According to SevenNet-0 (machine-learned potential), In3CuBa (Pm-3m, cubic) has a Hill shear modulus of 10.02 GPa, a Young's modulus (Voigt–Reuss–Hill average) of 27.72 GPa, a c11 of 57.93 GPa, a c12 of 30.22 GPa, a c44 of 8.05 GPa and a Poisson's ratio from the Hill-averaged bulk and shear moduli of 0.383.
According to GGA-PBEsol, wurtzite magnesium selenide has a Hill shear modulus of 14.49 GPa, a Young's modulus (Voigt–Reuss–Hill average) of 39.49 GPa, an energy relative to zinc blende of -5.77 meV/atom, a Poisson's ratio from the Hill-averaged bulk and shear moduli of 0.363 and a polycrystalline P-wave velocity of 4.531 km/s.
At the PET-OMAD-S (machine-learned potential) level, Ru2MoW (Cmmm, orthorhombic) shows a Hill shear modulus of 106.7 GPa, a Young's modulus (Voigt–Reuss–Hill average) of 286.4 GPa, a Poisson's ratio from the Hill-averaged bulk and shear moduli of 0.342, a polycrystalline P-wave velocity of 5.664 km/s, a transverse elastic wave velocity in the polycrystal of 2.776 km/s and a ΘD (elastic) of 381.1 K.
According to PET-OMat-S (machine-learned potential), CdMnSr2O2Se2 (Cm, monoclinic) has a Hill shear modulus of 22.24 GPa, a Young's modulus (Voigt–Reuss–Hill average) of 58.31 GPa, a highest Gamma-point phonon wavenumber of the calculated cell of 546.3 1/cm, a Poisson's ratio from the Hill-averaged bulk and shear moduli of 0.311, a polycrystalline P-wave velocity of 4.123 km/s and a transverse elastic wave velocity in the polycrystal of 2.160 km/s.
According to SevenNet-0 (machine-learned potential), BiLi2KS4 (I-42m, tetragonal) has a Hill shear modulus of 9.54 GPa, a Young's modulus (Voigt–Reuss–Hill average) of 25.23 GPa, a c11 of 47.52 GPa, a c12 of 23.98 GPa, a c13 of 16.79 GPa and a c33 of 23.27 GPa.
According to EAM (force field), Pt5Fe (Cmmm, orthorhombic) has a Hill shear modulus of 75.30 GPa, a Young's modulus (Voigt–Reuss–Hill average) of 207.4 GPa, a Poisson's ratio from the Hill-averaged bulk and shear moduli of 0.378, a polycrystalline P-wave velocity of 4.375 km/s, a transverse elastic wave velocity in the polycrystal of 1.941 km/s and a ΘD (elastic) of 268.8 K.
At the SevenNet-l3i5 (machine-learned potential) level, TaTl2AgO4 (Cm, monoclinic) shows a Hill shear modulus of 8.38 GPa, a Young's modulus (Voigt–Reuss–Hill average) of 22.87 GPa, a Poisson's ratio from the Hill-averaged bulk and shear moduli of 0.364, a polycrystalline P-wave velocity of 2.236 km/s, a transverse elastic wave velocity in the polycrystal of 1.033 km/s and a ΘD (elastic) of 127.4 K.
At the MACE-MPA-0 (machine-learned potential) level, PdRhTi4 (P4/mmm, tetragonal) shows a Hill shear modulus of 65.36 GPa, a Young's modulus (Voigt–Reuss–Hill average) of 174.0 GPa, a c11 of 253.7 GPa, a c12 of 126.3 GPa, a c13 of 140.3 GPa and a c33 of 227.1 GPa.
According to PET-OMAD-S (machine-learned potential), AgSb3S6 (C2/m) has a Hill shear modulus of 13.70 GPa, a Young's modulus (Voigt–Reuss–Hill average) of 36.15 GPa, a Poisson's ratio from the Hill-averaged bulk and shear moduli of 0.319, a polycrystalline P-wave velocity of 3.229 km/s, a transverse elastic wave velocity in the polycrystal of 1.664 km/s and a ΘD (elastic) of 197.0 K.
According to GGA-PBEsol, Ga4S4TeSe (Imm2, orthorhombic) has a Hill shear modulus of 19.88 GPa, a Young's modulus (Voigt–Reuss–Hill average) of 48.26 GPa, a highest Gamma-point phonon wavenumber of the calculated cell of 380.2 1/cm, an alloy formation enthalpy from the I41md parent compounds Ga2S2Te and Ga2S2Se of 1.652 meV/atom, a Poisson's ratio from the Hill-averaged bulk and shear moduli of 0.214 and a polycrystalline P-wave velocity of 3.641 km/s.
According to PET-OMat-S (machine-learned potential), Y2HfNbSi2 (P-4m2) has a Hill shear modulus of 36.51 GPa, a Young's modulus (Voigt–Reuss–Hill average) of 96.16 GPa, a c11 of 111.7 GPa, a c12 of 94.53 GPa, a c13 of 57.22 GPa and a c33 of 146.6 GPa.
According to PET-MAD-S 1.6+D3(BJ) (machine-learned potential), Ca4SeSF4 (Cmmm, orthorhombic) has a Hill shear modulus of 29.41 GPa, a Young's modulus (Voigt–Reuss–Hill average) of 76.87 GPa, a highest Gamma-point phonon wavenumber of the calculated cell of 421.0 1/cm, an alloy formation enthalpy from the I4/mmm parent compounds Ca2SeF2 and Ca2SF2 of 2.599 meV/atom, a Poisson's ratio from the Hill-averaged bulk and shear moduli of 0.307 and a polycrystalline P-wave velocity of 5.558 km/s.
According to PET-OMat-S (machine-learned potential), GaAuZr (P63/mmc, hexagonal) has a Hill shear modulus of 47.38 GPa, a Young's modulus (Voigt–Reuss–Hill average) of 125.1 GPa, an energy relative to the F-43m phase of -19.04 meV/atom, a Poisson's ratio from the Hill-averaged bulk and shear moduli of 0.320, a polycrystalline P-wave velocity of 4.069 km/s and a transverse elastic wave velocity in the polycrystal of 2.094 km/s.
According to MACE-MPA-0 (machine-learned potential), RhV7 (Im-3m, cubic) has a Hill shear modulus of 59.28 GPa, a Young's modulus (Voigt–Reuss–Hill average) of 161.9 GPa, a c11 of 301.4 GPa, a c12 of 151.3 GPa, a c44 of 50.61 GPa and a Poisson's ratio from the Hill-averaged bulk and shear moduli of 0.366.
According to PET-OMAD-S (machine-learned potential), Zn4Sr2Ba2Si3Ge (I4mm, tetragonal) has a Hill shear modulus of 25.02 GPa, a Young's modulus (Voigt–Reuss–Hill average) of 61.82 GPa, a c11 of 89.33 GPa, a c12 of 11.50 GPa, a c13 of 26.19 GPa and a c33 of 50.38 GPa.
At the PET-OMat-S (machine-learned potential) level, MgTaRh2 (P4/mmm) shows a Hill shear modulus of 53.30 GPa, a Young's modulus (Voigt–Reuss–Hill average) of 140.1 GPa, a c11 of 194.1 GPa, a c12 of 103.7 GPa, a c13 of 98.20 GPa and a c33 of 154.5 GPa.
At the BLYP level, RhNaK2H6 (P-3m1, trigonal) shows a Hill shear modulus of 8.53 GPa, a Young's modulus (Voigt–Reuss–Hill average) of 20.87 GPa, a c11 of 27.83 GPa, a c12 of 6.89 GPa, a c13 of -0.20 GPa and a c33 of 45.02 GPa.
According to SevenNet-0 (machine-learned potential), IrCu2 (C2/m) has a Hill shear modulus of 50.54 GPa, a Young's modulus (Voigt–Reuss–Hill average) of 139.6 GPa, a Poisson's ratio from the Hill-averaged bulk and shear moduli of 0.381, a polycrystalline P-wave velocity of 4.377 km/s, a transverse elastic wave velocity in the polycrystal of 1.922 km/s and a ΘD (elastic) of 275.3 K.
At the PET-OMAD-S (machine-learned potential) level, SnMg4GeO8 (F-43m, cubic) shows a Hill shear modulus of 90.31 GPa, a Young's modulus (Voigt–Reuss–Hill average) of 226.5 GPa, a highest Gamma-point phonon wavenumber of the calculated cell of 745.0 1/cm, an alloy formation enthalpy from the Fd-3m parent compounds Mg2GeO4 and Mg2SnO4 of 11.18 meV/atom, a Poisson's ratio from the Hill-averaged bulk and shear moduli of 0.254 and a polycrystalline P-wave velocity of 7.709 km/s.
At the GGA-PBEsol level, TiBaP2O8 (P-3m1, trigonal) shows a Hill shear modulus of 42.25 GPa, a Young's modulus (Voigt–Reuss–Hill average) of 107.4 GPa, a c11 of 183.0 GPa, a c12 of 105.0 GPa and a c13 of 32.61 GPa.
According to SevenNet-l3i5 (machine-learned potential), Eu2NiPdZn2Al4 (Amm2) has a Hill shear modulus of 25.01 GPa, a Young's modulus (Voigt–Reuss–Hill average) of 67.58 GPa, a highest Gamma-point phonon wavenumber of the calculated cell of 322.6 1/cm, an alloy formation enthalpy from the I4mm parent compounds EuNiZnAl2 and EuPdZnAl2 of -1.674 meV/atom, a Poisson's ratio from the Hill-averaged bulk and shear moduli of 0.351 and a polycrystalline P-wave velocity of 4.257 km/s.
At the GGA-PBEsol level, AlPbCsCl6 (P312, trigonal) shows a Hill shear modulus of 4.34 GPa, a Young's modulus (Voigt–Reuss–Hill average) of 11.88 GPa, a c11 of 27.71 GPa, a c12 of 20.60 GPa and a c13 of 9.92 GPa.
At the GGA-PBEsol level, Al2Sc5N7 (R-3m, rhombohedral) shows a Hill shear modulus of 157.6 GPa, a Young's modulus (Voigt–Reuss–Hill average) of 382.8 GPa, a c11 of 446.9 GPa, a c12 of 123.4 GPa and a c13 of 97.83 GPa.
According to GGA-PBEsol, Pb5S4Se (C2/m, monoclinic) has a Hill shear modulus of 32.24 GPa, a Young's modulus (Voigt–Reuss–Hill average) of 81.73 GPa, a Poisson's ratio from the Hill-averaged bulk and shear moduli of 0.267, a polycrystalline P-wave velocity of 3.592 km/s and a transverse elastic wave velocity in the polycrystal of 2.024 km/s.
At the GGA-PBEsol level, GaAlCu2O4 (P-3m1, trigonal) (superlattice period 1 + 1) shows a Hill shear modulus of 70.62 GPa, a Young's modulus (Voigt–Reuss–Hill average) of 186.6 GPa, a highest Gamma-point phonon wavenumber of the calculated cell of 775.4 1/cm, a Poisson's ratio from the Hill-averaged bulk and shear moduli of 0.321, a polycrystalline P-wave velocity of 6.844 km/s and a transverse elastic wave velocity in the polycrystal of 3.512 km/s.
At the SevenNet-0+D3(BJ) (machine-learned potential) level, Mn3BeSe4 (Cm, monoclinic) (remark: doubtful) shows a Hill shear modulus of 15.64 GPa, a Young's modulus (Voigt–Reuss–Hill average) of 41.43 GPa, a highest Gamma-point phonon wavenumber of the calculated cell of 495.1 1/cm, a Poisson's ratio from the Hill-averaged bulk and shear moduli of 0.325, a polycrystalline P-wave velocity of 3.638 km/s and a transverse elastic wave velocity in the polycrystal of 1.853 km/s.
At the MACE-MPA-0 (machine-learned potential) level, HfAlNaO4 (I-4, tetragonal) shows a Hill shear modulus of 22.72 GPa, a Young's modulus (Voigt–Reuss–Hill average) of 57.95 GPa, a c11 of 67.99 GPa, a c12 of 24.33 GPa, a c13 of 34.13 GPa and a c33 of 66.61 GPa.
At the PET-MAD-S 1.6 (machine-learned potential) level, Cs2TeI4 (I4/mmm) shows a Hill shear modulus of 4.57 GPa, a Young's modulus (Voigt–Reuss–Hill average) of 11.28 GPa, a c11 of 13.57 GPa, a c12 of 4.83 GPa, a c13 of 4.33 GPa and a c33 of 10.31 GPa.
According to PET-OMat-S (machine-learned potential), Al6P5Sb (P3m1) has a Hill shear modulus of 40.10 GPa, a Young's modulus (Voigt–Reuss–Hill average) of 101.8 GPa, a c11 of 127.5 GPa, a c12 of 51.14 GPa, a c13 of 36.73 GPa and a c33 of 156.0 GPa.
According to rVV10, C3BrN (P21/m, monoclinic) has a Hill shear modulus of 7.35 GPa, a Young's modulus (Voigt–Reuss–Hill average) of 19.08 GPa and a Poisson's ratio from the Hill-averaged bulk and shear moduli of 0.298.
According to PET-OMAD-S (machine-learned potential), Sc4CS3 (I4/mmm, tetragonal) has a Hill shear modulus of 71.62 GPa, a Young's modulus (Voigt–Reuss–Hill average) of 175.2 GPa, a c11 of 266.0 GPa, a c12 of 28.63 GPa, a c13 of 31.41 GPa and a c33 of 234.9 GPa.
According to B3LYP+SOC, FrPbF3 (R3c) has a Hill shear modulus of 5.67 GPa, a Young's modulus (Voigt–Reuss–Hill average) of 15.59 GPa, a c11 of 28.93 GPa, a c12 of 18.08 GPa, a c13 of 14.88 GPa and a c33 of 34.66 GPa.